β-Si3N4 (0001) surface without adsorbates, surface Si atom (bonded to 3 N and H; 0.3 Å below the adsorbate-free surface's top heavy atom) beside intact adsorbed SiH4, surface coverage 0.67 nm⁻²
functional: r2SCAN+rVV10
remark: the surface is metastable, as it has a lower form; at best metastable, as a reacted form is lower
minimum bond distance r_min(Si–N): 1.61 Å
longest Si-N bond distance: 1.78 Å
bond length d(Si-H): 1.64 Å